Q: What does vdW-DF-cx give for TiMo3S4Se4 in Pm (remark: doubtful: it includes the strain energy of another functional's geometry)?
A: The formation energy is -0.97 eV atom⁻¹.

Q: What does GGA-PBE give for Heusler MnRu₂Ge?
A: The formation energy is -0.25 eV atom⁻¹.

Q: What does DFT-LDA give for ReTe2 in R3m?
A: The formation energy is 0.18 eV atom⁻¹.

Q: What does r²SCAN give for ordered In₀.₁₂₅Ga₀.₆₂₅Al₀.₂₅N in P4̄2m?
A: The formation energy is -0.79 eV atom⁻¹.